DFT results

[r2SCAN+D3(BJ)] Hf2Te3Se (space group Pm): average bond length from Se to its 3 closest atoms = 2.663 angstrom, average bond length from Te to its 3 closest atoms = 2.878 angstrom
[r2SCAN+rVV10] MnPtSe2S2 (space group P2/m) (remark: not the ground state): average bond length from Se to its 3 closest atoms = 2.498 angstrom, average bond length from S to its 3 closest atoms = 2.377 angstrom